Computed values

Calculations on ZrCu2Zn9 in P6/mmm with r²SCAN yield an ε″ (interband, 3 eV) of 20 and an ε″ (interband, 5 eV) of 5.4.

Calculations on Rb2Mg2SeS2 in C2/m with r²SCAN+rVV10 yield a density of states effective mass for electrons of 0.32 mₑ, a N_c at 300 K of 4.6e+18 cm^-3, an energy difference between the first and second conduction bands of 1.65 eV, a m_h* of 1.4 mₑ, a hole DOS mass m_dh of 3.8 mₑ and a valence band effective density of states N_v at 300 K of 1.9e+20 cm^-3.